First-principles data

formula; space group; functional; remark; result
apatite-type calcium arsenate fluoride; -; r²SCAN; -; "CB to CB+1 separation ΔE at the CBM k-point 1.57 eV; minimum splitting between the top two valence bands near the VBM 0.00 eV; smallest principal effective mass of holes 23.30 m0; maximum eigenvalue of the hole effective-mass tensor 25.47 m0; energy separation between the VBM and the opposite-spin valence band edge 0.00 eV; energy separation to the next band at the valence band maximum 0.08 eV"
PrAsO₄ (praseodymium orthoarsenate); I4₁/amd; HSE; 4f levels left out; "calculated smallest direct band-gap energy E_g,dir 6.07 eV; calculated E_gap with SO coupling 6.06 eV"
CdI2-type rhodium ditelluride; -; r2SCAN+D4, with independent particles; -; "film extinction coefficient at 365 nm 2.66; optical constant n of the film at a wavelength of 365 nm 1.71"
Ag₄Hg₃Sn₂Se₉; P1; r2SCAN+rVV10; -; "crystallographic density D_x 6.79 g/cm^3; energy above the lowest-energy combination of other phases 28 meV per atom; cohesive energy E_c 2.81 eV per atom"